Computed values

Crystal, Symmetry, Method, Result
TiV2O4, Fd-3m, r2SCAN, volume 11 Å³/atom
TiMoTc2, Fm-3m, r2SCAN, shear modulus 126 GPa; Young's modulus E 326 GPa